DFT results

[PBE] Si2CO6 (space group C2): polycrystalline shear wave velocity = 4.803 km/s, θD from the mean sound velocity = 715.2 K
[Tersoff (force field)] diamond-cubic germanium (space group Fd-3m): polycrystalline shear wave velocity = 3.296 km/s, θD from the mean sound velocity = 382.9 K [experiment: transverse speed of sound 3.2 km/s (cubic), Debye temperature 374 K (pure)]